HSEsol gives CuSbSn [No. 156] a computed electronic band gap of 0.00 eV.

DD-PBE0 predicts that antiferroelectric CNNa has a computed electronic band gap of 9.65 eV.

PBEsol predicts that P2SrTl2 [No. 194] has a computed electronic band gap of 0.00 eV.

HSE06 gives ZnCd2Al3Bi3Se3 [Cm] a computed electronic band gap of 0.31 eV.

B3PW91 gives Ba4SSe3 [Cmmm] a computed electronic band gap of 3.30 eV.

PBEsol gives BBiO4Sr [No. 12] (remark: doubtful: two programs disagree under PBEsol) a computed electronic band gap of 3.00 eV.

SCAN+rVV10 gives CuIn2PSe2 [I-4m2] (at 4 GPa) a computed electronic band gap of 0.27 eV.

HSE06 gives TlCdFBr2 [P21/m] (-0.5% biaxial strain in the (001) plane) a computed electronic band gap of 4.24 eV.

PBEsol gives FH3Tl4 [No. 139] a computed electronic band gap of 0.00 eV.

LDA+U gives CdZn2O3 [P3m1] (remark: doubtful: the gap is so narrow that the bands may be crossed or inverted) a computed electronic band gap of 0.05 eV.

HSE06 predicts that Cd3HgTe4 [No. 160] (at 1 GPa) has a computed electronic band gap of 0.99 eV. Experiment gives Cd0.75Hg0.25Te (alloy, F-43m) an optical gap of 1.15 eV (film, electrodeposited as x = 0.72, annealed at 300 C with Hg loss, optical absorption).

M08-SO gives Al5GaP6 [No. 115] (at 1 GPa) a computed electronic band gap of 4.04 eV.

HSE06 gives Co2ScSn [No. 225] (+1.5% biaxial strain in the (001) plane) a computed electronic band gap of 0.00 eV.

PBEsol gives Rh2Ru4TaW [No. 12] a computed electronic band gap of 0.00 eV.

HISS+SOC predicts that WRu3 [P63/mmc] has a computed electronic band gap of 0.00 eV.

r2SCAN gives GeSi3VW [No. 8] a computed electronic band gap of 0.00 eV.